Formula & Space group & System & Functional & Remark & Result \\
\hline
F at the coincidence interface of Mo(110) with two sheets of graphene & - & one solute atom per 1.12 nm², matched at 16:22 surface cells, rotated by 6.2°, graphene strained by -0.1% and -2.6% & r²SCAN+rVV10 & the same calculation in r2SCAN missed its lab check; an idealized interface, with no sites tried inside the graphene & change in work of separation per solute atom (Rice-Wang model, solute left on the graphene surface, negative for embrittlement) 1.78 eV; ΔW_sep per area, solute on the graphene fracture surface 0.26 J/m^2 \\
Si & - & selenium-fluorine pair (Se_{Si}–F_{i}), charge 0, spin 1/2, about Cs symmetry, nucleus: Si with 4 Si at 2.36 Å, 4.46 Å from the atom with the most spin, mean of 6 alike & r²SCAN on HSE06 geometries & probably depends on the cell's size; sensitive to the k-mesh & Voronoi spin population of the atom 0.002 electrons \\
H3O⁺-mediated In–N bond hydrolysis in InCl2(H2O)–NH2 (InN cluster model) in aqueous solution & - & reactants plus 3 explicit H2O, etchant conc. 1 M, hydrolysis route & LC-ωPBE-D3(BJ)/SMD//B3LYP-D4 & this method missed its lab check; includes the metal's uptake of water; the metal may hold too few waters & relative Gibbs energy of the post-reaction complex (25 °C, separated reactants as zero) -9.0 kJ mol⁻¹ \\
amorphous 2:1:2 indium-gallium-zinc oxide & - & O atom (neighbours Ga at 1.95 Å (which has 4 O), Ga at 1.99 Å (4 O), Zn at 2.11 Å (5 O), In at 2.33 Å (5 O); 1.64 Å from the defect) at an O vacancy (charge +2; the missing O was bonded to 2 In, 1 Ga and 1 Zn; nearest metals Ga at 1.6 Å, Zn at 1.9 Å, In at 2.5 Å, In at 2.7 Å and In at 3.3 Å) & LAK on r²SCAN geometries & such values missed their lab check; a learned potential made the glass; includes a lasting rearrangement of the glass & ¹⁷O quadrupole coupling C_Q (eQV_zz/h) -5.25 MHz; EFG asymmetry parameter η 0.54 \\
intermediate of the gas-phase ligand exchange Rh(EtCp)(chd) + AlH3 → RhH(chd) + AlH2(EtCp) & - & singlet, with both the old and the new bonds; chd: 1,3-cyclohexadiene & PBE0-D3(BJ)//ωB97X-D3(BJ) & not checked against measurements & enthalpy at 298 K with respect to the infinitely separated reactants -85.7 kJ mol⁻¹ \\
Mo(110), with half a layer of O in threefold hollows (2×1) & - & surface Mo atom (bonded to O and 10 Mo, and to O of the adsorbate; 1.2 Å below the adsorbate-free surface's top heavy atom; one of 2 alike) beside intact adsorbed MoOCl4, coverage 0.89 per nm² & PBEsol ΔSCF on r²SCAN+rVV10 geometries & its lab check passed, but had no case like this; partly dissociated, with a bond stretched by over 18%; at best metastable, as a reacted form is lower & E_B(Mo 3d5/2) (E_F = 0, calibrated to one experimental line) 228.13 eV; ΔBE(Mo 3d5/2) vs. the substrate peak 0.24 eV \\
free-standing (101) slab of polar orthorhombic (Pca21) HfO2 with 8 cation layers & - & polar axis: c, surface substitution: one O by 2 Cl, substitutions per face: 1, cell area: 36 Å² & r²SCAN on r²SCAN+rVV10 geometries & not checked against measurements & ΔE_bulk of the parent phase relative to the m-phase (P21/c) 61.7 meV per cation \\
Ir & Fm-3m & cleavage through a sheet of Mn on Ir sites in the (111) plane, 1 Mn per 4 primitive in-plane unit cells (planar density 3.91 × 10¹⁴ cm⁻²), electrically neutral cell, cleaved between layers initially 2.22 Å apart, Mn on the relaxed fracture surface & r2SCAN & - & WF (of the face with Mn) 5.26 eV \\
a single B adatom on bare TaC(100) & - & - & rev-vdW-DF2 & not checked against measurements & adatom adsorption energy, E_ads = E(slab+atom) − E(slab) − E(atom) -4.756 eV \\
the reactant complex of the gas-phase ligand exchange InH2(CH3) + AlH3 → InH3 + AlH2(CH3) & - & singlet & ωB97X-D3(BJ) & - & Al–C distance (bond formed in the reaction) 4.04 Å; Al–C Mayer BO (bond made in the reaction) 0.00 \\
a-InZnO (In:Zn = 1:3) & - & O atom (bonded to 4 In at 2.11 to 2.51 Å), defect-free, melt-quenched sample 6 & LAK on r²SCAN geometries & such values missed their lab check; a learned potential made the glass & ¹⁷O quadrupole coupling C_Q (eQV_zz/h) 1.84 MHz \\
a-GaZnO (Ga:Zn = 2:1) & - & O atom (bonded to 2 Ga and 1 Zn; 2.88 Å from the defect) at an O vacancy holding two H (charge 0; as two H on metals; the missing O was bonded to 2 Ga and 1 Zn; nearest metals Ga at 1.7 Å, Ga at 1.9 Å, Zn at 2.0 Å, Zn at 3.0 Å and Ga at 3.1 Å) & LAK on r²SCAN geometries & such values missed their lab check; a learned potential made the glass & ¹⁷O quadrupole coupling C_Q (eQV_zz/h) 5.73 MHz \\
(V_S + 2F) defect near the interface of amorphous HfO2 with a WS2 monolayer & - & at a depth of 1.5 Å in single-layer WS2 from interface 1 & r²SCAN+rVV10 & one site in one model; includes a wider rearrangement of the stack; not checked against measurements & passivation reaction energy (negative = exothermic) with F2 molecules as the reservoir, E_F at mid-gap of monolayer WS2 -6.23 eV; passivation reaction energy (negative if exothermic) from 2 HF, releasing H2 (Fermi level at mid-gap of monolayer WS2) -0.60 eV \\
gallium arsenide GaAs & - & substitutional gold on the gallium site, charge 0, spin 1, about C3v symmetry, nucleus: As with 4 Ga at 2.45 to 2.47 Å, 6.19 Å from the atom with the most spin, mean of 6 alike & r²SCAN on HSE06 geometries & the ground state is unsure; sensitive to the k-mesh; rough, as it's sensitive to the k-mesh; the sign means little, as η is near 1 & ⁷⁵As nuclear quadrupole coupling constant 8.58 MHz \\
Cl replacing Si at the coincidence-lattice interface between Si-terminated NiSi2(111) and Ta-terminated TaN(0001) in the WC structure & - & area per solute 0.88 nm², supercell with 7:12 surface cells, rotation angle 10.9°, in-plane strains in TaN of -1% and -1% & RPBE & the same calculation in r2SCAN missed its lab check; an idealized interface, with no sites tried inside the TaN; the conductor would break within itself first & free-surface minus interface segregation energy per solute atom (Rice-Wang, negative = embrittling), with the solute on the NiSi2 fracture surface -1.95 eV \\
3C-SiC (F-43m) with S on 3.12% of the C sites (1.5×10²¹ cm⁻³) & - & periodic array of neutral dopants, at the undoped r2SCAN lattice, no spin-orbit coupling & r2SCAN & not checked against measurements & number of free electrons per dopant atom 2 \\
cobalt silicide CoSi2 & Fm-3m & cleavage through a sheet of Sn on Si sites in the (111) plane, fluorite (C1) structure, 2.05 Sn atoms/nm², i.e. 1 per 4 primitive cells of the cleavage plane, no net charge in the cell, fracture between atomic planes separated by 1.53 Å, both surfaces terminated by Si & r2SCAN & - & rigid-body separation energy E_sep at a crack opening of 0.25 Å 0.361 J/m^2; rigid-body separation energy E_sep at a crack opening of 0.45 Å 0.875 J/m^2; rigid-body separation energy E_sep at a crack opening of 0.65 Å 1.389 J/m^2; rigid-body separation energy E_sep at a crack opening of 0.9 Å 1.935 J/m^2; rigid-body separation energy E_sep at a crack opening of 1.4 Å 2.603 J/m^2; rigid-body separation energy E_sep at a crack opening of 2.2 Å 2.901 J/m^2 \\
rutile SnO2 & P42/mnm & substitutional chromium on the tin site, lowest-energy configuration for each charge state & HSE06 & the supercell may bias an open shell's anisotropy; not checked against measurements & strain derivative of the formation energy in charge state 0 under tensile biaxial strain in the (001) plane 121 meV/%; formation energy change per unit tensile strain under [100] uniaxial stress, defect charge 0 25 meV/% \\
Ta & P42/mnm & C trapped at a vacancy, the lowest of the inequivalent Ta sites, C next to 7 Ta, host Ta displaced off the lattice sites, including the vacancy's formation, C taken from diamond & r²SCAN+rVV10 on rescaled r²SCAN geometries & not checked against measurements & solution energy E_sol excluding zero-point energy 2.07 eV \\
MgF2(110) & - & ligand transfer F* + AlCl3 → Cl* + AlFCl2, which hands Cl to a top Mg atom (originally bonded to 5 F), 1.58 nm² cell & r²SCAN+rVV10 & not checked against measurements & adsorption energy before reaction (negative if bound) -2.46 eV \\
gallium nitride GaN & - & calcium-manganese pair (Ca_{Ga}–Mn_{Ga}), charge 0, spin 3/2, about Cs symmetry, nucleus: Mn with 4 N at 1.77 to 1.93 Å, part of the defect and with the most spin & HSE06 & - & Voronoi spin population of the atom 3.028 electrons; site-projected net spin of s character (PAW sphere) 0.020 electrons; local p-channel spin population (PAW-sphere projection) 0.029 electrons; atomic d spin population ρ_d (PAW sphere) 2.926 electrons \\
aluminum nitride AlN & - & substitutional osmium on the aluminum site, total magnetic moment 2 μB for q = -1 and 3 μB for q = -2 & DD-r²SCAN + one-dimensional multiphonon theory with HSE06 coupling & a lower electronic state was found; the carrier changes its orbital on the way; such values missed their lab check badly, and real capture can be far faster & direct MPE electron capture cross section at 300 K (initial charge -1) 2.5e-17 cm² \\
hydroxylated (111)-oriented slab of bixbyite Y2O3 with 3.1 bridged OH groups per nm² & - & surface Y atom (bonded to 5 O, and to Cl of the adsorbate; 1.5 Å below the adsorbate-free surface's top heavy atom; one of 3 alike) beside the adsorbed product of the step O-H* + TiCl4 → O-TiCl3* + HCl, 0.52 nm⁻² coverage & HSE06 ΔSCF on r²SCAN+rVV10 geometries & its lab check passed, but had no case like this; the product may have lower forms; less sure for a transition metal in a compound & ΔBE(Y 3d5/2) vs. the substrate peak 0.40 eV \\
a-InGaO (In:Ga = 1:1) & - & O atom (bonded to 3 In; 3.95 Å from the defect) at an O vacancy holding one H (charge -1; as H on metal; the missing O was bonded to 4 In; nearest metals In at 2.0 Å, In at 2.1 Å, In at 2.3 Å, In at 2.4 Å and In at 3.8 Å) & r2SCAN & not checked against measurements; a learned potential made the glass; it may ionize in a larger cell; metals trap two of the electrons, and in HSE06 such forms are almost never as stable as charge +1; without the cell's charged background, about 0.2 eV higher per unit of positive charge; with the core hole its sign may differ & initial-state ΔBE(O 1s) vs. the O mean in the defect-free film -0.35 eV; change in the atom's initial-state O 1s binding energy on introducing the defect -0.10 eV \\